[r2SCAN+rVV10 on rev-vdW-DF2 geometries] β-Ga2O3, clean (010) surface, ordered monolayer of C6H6O (R-OH → RO* + H*, R = phenyl, H* on a surface anion), 2.91 molecules per nm², 2 per cell (remark: this kind of calculation missed its lab check; such changes were mostly too negative): work function shift relative to the uncoated surface, from the vacuum potential step in the absence of band bending = -0.97 eV
[DD-r2SCAN] gallium(III) phosphide, Ga-site Pt (PtGa), net spin 1 μB at charge -2 and 0 μB at charge -3 (remark: such values missed their lab check): spectral width of the emission at T = 0 K (h⁺ capture, initial q = -3) = 0.14 eV
[DFT (r2SCAN)] amorphous Ga-Zn oxide (Ga:Zn = 2:1), Ga atom (bonded to 4 O at 1.80 to 1.93 Å) (the higher in coupling of 2 such), defect-free, quenched sample 5 (remark: such values missed their lab check; a learned potential made the glass): C_Q(⁷¹Ga) = -12.2 MHz, asymmetry ηQ of the quadrupole coupling tensor = 0.70
[r2SCAN+rVV10] a-GeSe2, one CH4 molecule, at one cell's lowest site, centred 3.27 Å from the nearest atom of the undisturbed glass, closest contact H to Se 2.88 Å, at rest (remark: a learned potential made the glass): QTAIM charge of the molecule = -0.05 e, maximum bond length in the molecule = 1.093 Å, largest single-atom displacement of the glass network = 0.16 Å, distortion energy of the glass matrix = 0.04 eV